Simulation summary

We ran PET-MAD-S 1.6+D3(BJ) (machine-learned potential) on a Mo dopant on a Si site (MoSi) in orthorhombic silicon diselenide (1 in 12) and found that its substitutional energy is 1.65 eV.

We ran LDA on Pd15AuIn4 (P4/mmm) and found that its density of states within about 0.4 eV of the Fermi energy is 0.824 states/eV per atom.

We ran PBEsol on cubic MgHfZn2 (Fm-3m) and found that its lowest optical phonon frequency at Γ (imaginary shown as negative) is 144.6 1/cm.

We ran r2SCAN+rVV10 on HfRe2S3Se2Te (Cm) and found that its D_calc is 8.304 g/cm³, its average nearest-neighbour interatomic distance is 2.470 Å, its lattice parameter a is 17.17 Å, its unit-cell parameter b is 3.344 Å, its lattice parameter c is 6.812 Å and its conventional unit-cell parameter β is 107.5 degrees.

When the (100) surface of SrAuZn2Sn (I4mm) (4.4 Å film) is calculated with r2SCAN, the electron work function is 3.26 eV.

When monoclinic strontium tellurate(001) (C2/c) (6.2 Å film) is calculated with PBEsol, the average nearest-neighbour interatomic distance is 1.996 Å, the film thickness measured between the outermost atomic centers is 6.333 Å and the smallest interatomic separation is 1.845 Å.

We ran r2SCAN on an O dopant on a S site (OS) in orthorhombic Cu2CdGeS2Te2 (Fmm2) (1 in 8) and found that its lattice parameter a is 8.212 Å, its unit-cell parameter b is 8.332 Å, its lattice parameter c is 11.10 Å and its change in cell volume per atom is -0.916 %.

We ran HSE06 on monoclinic Cd2Hg2ZnSe2S3 (Cm) and found that its mean S–neighbor distance (4 nearest neighbors) is 2.518 Å and its mean Se–neighbor distance (4 nearest neighbors) is 2.632 Å.

When a Pd dopant on an Al site (PdAl) (next to 8 Al and 4 Ti) in tetragonal TiAl2 (I41/amd) (12.5% Pd) is calculated with PBEsol, the density of states within about 0.4 eV of the Fermi energy is 0.554 states/eV per atom.

We ran PET-OMat-S (machine-learned potential) on a neutral W-on-Si antisite (WSi) (next to 2 Mo, 8 Si and 4 W) in tetragonal WMoSi2 (P4mm) (32-atom cell, from the pure elements) and found that its ΔEf is 2.43 eV.

We ran r2SCAN on a Mn dopant on a Ni site (MnNi) in L12 PtNi3 (1 in 24) and found that its density of states within about 0.4 eV of the Fermi energy is 1.079 states/eV per atom, its spin polarization near EF is -69.06 %, its net spin magnetisation per cell is 25.84 Bohr magnetons and its maximum local spin moment is 3.792 Bohr magnetons.

We ran HSE06 on rhombohedral BaPdAg2(10-10) (R-3m) (8.0 Å film) and found that its density of states within about 0.2 eV of the Fermi energy is 0.290 states/eV per atom.